Computed values

- tetragonal Ta₈AlGaGe₂ (No. 89): rSCAN (remark: doubtful: it includes the strain energy of another functional's geometry) mixing energy relative to Ta₄AlGe and Ta₄GaGe in the I422 structure -0.192 meV atom⁻¹